Relaxed structures from a DFT study of the aqueous equilibrium [Sn(C2H3O2)(H2O)3]⁺ ⇌ [Sn(C2H3O2)(OH)(H2O)2] + H⁺; ligand, in any protonation state: acetate

They can include metastable forms and fragments. Learned potentials proposed many of the starting structures.

A dissolved species (2 C, 6 H, 4 O and 1 Sn atoms, singlet), relaxed in B3LYP-D4 in a continuum of water:
13
pbc="F F F"
Sn 0.909 -1.602 -0.691
O -0.662 0.343 -1.929
C -0.991 0.562 -0.744
C -2.009 1.608 -0.373
O -0.47 -0.118 0.226
H -1.597 2.267 0.405
H -2.893 1.107 0.055
H -2.309 2.197 -1.248
O 1.171 -1.976 1.701
O 2.351 -0.114 -0.561
H 1.812 -2.676 1.912
H 1.489 -1.187 2.174
H 3.2 -0.411 -0.926

A dissolved species (2 C, 8 H, 5 O and 1 Sn atoms, singlet), relaxed in B3LYP-D4 in a continuum of water:
16
pbc="F F F"
Sn 0.088 -1.82 -0.737
O -0.369 -0.024 0.477
C -0.962 1.097 0.247
C -1.094 2.016 1.438
O -1.411 1.437 -0.87
H -0.092 2.243 1.834
H -1.651 1.5 2.236
H -1.607 2.948 1.169
O -0.946 -0.503 -2.567
O 1.847 -0.852 -1.296
O 1.302 -2.198 1.574
H -1.161 0.329 -2.048
H -0.269 -0.246 -3.214
H 2.54 -1.491 -1.528
H 1.905 -1.458 1.754
H 1.879 -2.979 1.532

A dissolved species (2 C, 4 H, 3 O and 1 Sn atoms, singlet), relaxed in B3LYP-D4 in a continuum of water:
10
pbc="F F F"
Sn -0.15 2.308 -0.805
O -0.542 0.016 -1.081
C 0.343 -0.304 -0.221
C 0.676 -1.742 0.036
O 0.96 0.628 0.391
H -0.207 -2.376 -0.116
H 1.447 -2.044 -0.692
H 1.083 -1.873 1.047
O -1.587 2.263 0.67
H -2.023 3.125 0.771

A dissolved species (2 C, 6 H, 4 O and 1 Sn atoms, singlet), relaxed in B3LYP-D4 in a continuum of water:
13
pbc="F F F"
Sn -1.127 -1.448 -1.706
O -0.996 0.268 -0.306
C -0.011 0.751 0.371
C -0.357 1.854 1.341
O 1.171 0.356 0.253
H 0.528 2.192 1.893
H -0.795 2.699 0.787
H -1.124 1.492 2.045
O -0.987 -2.774 -0.128
O 1.198 -1.331 -1.699
H -0.433 -2.452 0.602
H 1.357 -0.666 -0.948
H 1.576 -0.94 -2.505

A dissolved species with 12 outer waters (2 C, 30 H, 16 O and 1 Sn atoms, singlet), relaxed in B3LYP-D4 in a continuum of water:
49
pbc="F F F"
Sn -1.144 -1.435 -1.731
O -1.756 1.28 -2.657
C -2.366 1.261 -1.569
C -3.096 2.462 -1.031
O -2.388 0.194 -0.835
H -2.674 2.729 -0.051
H -4.155 2.204 -0.874
H -3.016 3.313 -1.717
O -1.019 -2.168 0.472
O 0.563 -0.294 -1.316
H -0.142 -2.662 0.574
H -1.021 -1.439 1.151
H 1.323 -0.816 -0.982
O 0.155 3.948 -0.19
H 0.22 3.035 0.195
H 0.959 4.401 0.102
O 1.296 -3.392 0.552
H 1.938 -2.726 0.216
H 1.598 -3.61 1.465
O 0.094 3.392 -2.918
H -0.635 2.736 -2.93
H 0.156 3.646 -1.967
O 4.162 0.123 -2.31
H 4.755 0.797 -1.944
H 3.377 0.625 -2.646
O 1.797 1.151 -3.205
H 1.367 2.033 -3.151
H 1.288 0.606 -2.544
O -1.308 -0.157 2.279
H -2.293 -0.13 2.155
H -1.154 -0.337 3.219
O 2.049 -4.028 3.143
H 1.985 -3.256 3.727
H 2.972 -4.316 3.224
O -3.619 -3.047 1.039
H -2.661 -2.912 0.866
H -3.656 -3.619 1.82
O 2.791 0.572 1.727
H 2.639 0.204 2.611
H 1.909 0.92 1.438
O -3.883 -0.265 1.423
H -3.467 -0.019 0.565
H -3.938 -1.245 1.372
O 0.381 1.403 0.725
H -0.276 0.983 1.323
H 0.408 0.798 -0.072
O 3.012 -1.352 -0.249
H 3.478 -0.891 -0.986
H 2.995 -0.698 0.49

A dissolved species with 12 outer waters (2 C, 30 H, 16 O and 1 Sn atoms, singlet), relaxed in B3LYP-D4 in a continuum of water:
49
pbc="F F F"
Sn -1.172 1.268 -1.711
O 0.43 1.914 -0.306
C 1.501 2.428 -0.801
C 2.603 2.755 0.178
O 1.626 2.672 -2.021
H 3.571 2.829 -0.334
H 2.374 3.732 0.636
H 2.645 2.008 0.981
O -1.583 -0.245 -0.282
O 0.52 -0.371 -2.416
H -2.11 0.095 0.462
H 0.959 -0.102 -3.27
H 0.136 -1.276 -2.585
O -0.788 -0.843 5.168
H -1.247 -0.419 5.909
H -1.507 -1.149 4.559
O 2.603 -0.724 -0.653
H 3.054 -1.543 -0.904
H 1.902 -0.599 -1.337
O -0.475 -2.841 -2.825
H -1.179 -2.905 -2.13
H -0.946 -2.902 -3.67
O 0.102 0.882 3.144
H -0.11 0.338 3.936
H 0.376 0.22 2.462
O -2.624 -1.575 3.256
H -2.629 -0.725 2.77
H -2.08 -2.187 2.701
O -2.41 2.786 0.024
H -2.462 2.265 0.866
H -3.331 2.914 -0.254
O -2.423 1.157 2.219
H -1.495 1.15 2.588
H -2.978 1.543 2.914
O 0.554 -1.012 1.204
H -0.185 -0.713 0.608
H 1.36 -0.969 0.64
O -1.007 -3.241 1.738
H -1.489 -3.237 0.882
H -0.306 -2.563 1.598
O -2.214 -2.751 -0.743
H -3.166 -2.856 -0.888
H -2.06 -1.768 -0.589
O 1.79 0.353 -4.685
H 2.56 0.883 -4.359
H 2.179 -0.418 -5.126
O 3.714 1.971 -3.577
H 4.362 1.472 -3.057
H 3.054 2.301 -2.917

A dissolved species with 12 outer waters (2 C, 32 H, 17 O and 1 Sn atoms, singlet), relaxed in B3LYP-D4 in a continuum of water:
52
pbc="F F F"
Sn -0.142 -2.055 0.302
O -2.424 -0.994 -0.898
C -2.365 -0.174 0.049
C -3.334 0.969 0.171
O -1.437 -0.276 0.937
H -2.827 1.88 -0.186
H -3.607 1.13 1.223
H -4.227 0.796 -0.441
O 0.915 -1.393 2.427
O 1.051 -0.551 -0.548
H 1.561 -2.098 2.699
H 1.445 -0.574 2.256
H 1.679 -0.925 -1.203
O -0.005 -2.855 -2.494
H -0.457 -2.317 -3.204
H -0.258 -3.775 -2.66
O -0.963 -0.882 4.396
H -0.696 -1.379 5.183
H -0.279 -1.092 3.716
O 0.411 3.67 -0.154
H 0.077 3.214 0.65
H 1.388 3.589 -0.082
O -0.186 1.492 -1.812
H 0.036 2.299 -1.295
H 0.24 0.743 -1.318
O 0.486 0.939 -4.354
H 1.424 0.694 -4.362
H 0.301 1.222 -3.418
O -0.957 1.841 4.667
H -0.214 2.103 5.231
H -0.937 0.851 4.656
O 3.161 3.134 0.228
H 3.601 2.854 -0.589
H 2.892 2.294 0.673
O 2.055 0.906 1.446
H 1.766 0.418 0.624
H 1.244 1.41 1.702
O -0.398 2.062 1.977
H -0.59 2.08 2.945
H -0.839 1.248 1.643
O 2.544 -1.874 -2.586
H 3.198 -2.504 -2.25
H 1.695 -2.378 -2.625
O 2.594 -3.38 3.17
H 3.53 -3.134 3.092
H 2.492 -4.136 2.57
O -3.52 -0.475 -3.324
H -4.256 -1.085 -3.486
H -3.233 -0.658 -2.395
O -1.11 -1.332 -4.417
H -0.539 -0.526 -4.436
H -1.988 -1.018 -4.097
